IrHfGe (Pnma, No. 62), r²SCAN geometry, b < a < c setting; r²SCAN + spin-orbit coupling; ballistic conductance per area (across the (001) plane): 0.392 ×10¹⁵ S/m²; ballistic conductance per area (across the (100) plane): 0.320 ×10¹⁵ S/m²; ballistic conductance per area (across the (010) plane): 0.342 ×10¹⁵ S/m²; ballistic conductance per area (across the (110) plane): 0.331 ×10¹⁵ S/m²; ballistic conductance per area (across the (101) plane): 0.375 ×10¹⁵ S/m²; ballistic conductance per area (across the (011) plane): 0.372 ×10¹⁵ S/m²
diamond cubic Si (Fd-3m), interstitial Zn, in the lowest form on its migration path; PBEsol (remark: the same calculation in r2SCAN missed its lab check); isotropic principal value of the elastic dipole (positive if it expands the crystal) (charge +2, Fermi level at the valence band top): 6.2 eV
H-precovered 4H-SiC(0001) surface with bilayer steps, bare only where the reaction needs open sites, reaction SiH3* + H* → SiH2* + H2(g) (elimination from an adsorbed fragment; the group's H leaves with the other site's H, and its Si atom bonds to that site) at two neighbouring atoms of a step's edge (C-SiH3 and C-H), surface supercell of 2.62 nm²; r²SCAN+rVV10; length of the new Si-C bond in the product: 1.98 Å
[Ca(NH$_{3}$)(H$_{2}$O)$_{7}$]²⁺(aq), square antiprismatic, singlet; ωB97M-V/SMD//B3LYP-D4 with no outer waters; Wiberg bond order from Ca to ammonia: 0.07; lowest Wiberg bond order from Ca to water: 0.05; highest Wiberg bond order from Ca to water: 0.06
gas-phase dissociative electron attachment e⁻ + (CH2SiCl2)2 → C2H4Cl3Si2⁻ (SMILES Cl[Si]1C[Si](Cl)(Cl)C1) + Cl, parent molecule: 1,1,3,3-tetrachloro-1,3-disilacyclobutane; PBE0-D3(BJ)//ωB97X-D3(BJ) (remark: not checked against measurements); thermochemical threshold energy at 0 K: 2.41 eV
the third transition state in the aqueous cleavage of the Si-O bond of SiF3-OSi(NH2)3 (a cluster model of silicon oxynitride) by OH⁻, 3 further explicit waters, etchant at 1 mol/L, associative path; at this point: Si-O forms; B3LYP-D4/C-PCM; Si-O distance (bond to the leaving group): 1.692 Å; magnitude of the imaginary frequency: 69 cm-1; Si-O distance (forming bond): 2.837 Å; angle between the forming bond and the bond to the leaving group: 84 degrees
the gas-phase dissociative ionization e⁻ + ZnEt(OEt) → ZnEt + OEt⁺ (rearranged) + 2 e⁻; ωB97M-V//ωB97X-D3(BJ) (remark: not checked against measurements); thermochemical threshold energy at 0 K: 9.90 eV
Cl_O in a-InGaZnO$_{4}$, at an O site originally bonded to Ga at 1.93 Å, Zn at 1.95 Å, Ga at 1.97 Å; HISS (remark: a learned potential made the glass; not checked against measurements; one site in one model); reaction energy of filling the O vacancy (negative if favourable) (from ½Cl2, charge 0 when empty and +1 when filled, Fermi level at the conduction band minimum): -2.66 eV; reaction energy of filling the O vacancy (negative if favourable) (from ½Cl2, charge +2 when empty and +1 when filled, Fermi level at the conduction band minimum): -2.04 eV